Simulation summary

r²SCAN molecular dynamics gives the recoil ejection of NH from the surface of β-Si3N4(0001) with 6.0 Si-H and 6.0 NH per nm² (kick along the outward normal to the group NH as a whole, which has 2 N-Si bonds to the surface and whose N lies 1.22 Å below the highest atom, 1.50 nm² cell at 0 K, one trajectory after a recoil of 11.21 eV) a force pulling the NH back (at 4.62 fs) of 6.10 eV/Å, a force pulling the NH back (at 10.03 fs) of 6.35 eV/Å, a force pulling the NH back (at 16.78 fs) of 3.69 eV/Å, a force pulling the NH back (at 24.39 fs) of 2.64 eV/Å, a force pulling the NH back (at 35.98 fs) of 1.35 eV/Å and a force pulling the NH back (at 52.7 fs) of 0.89 eV/Å.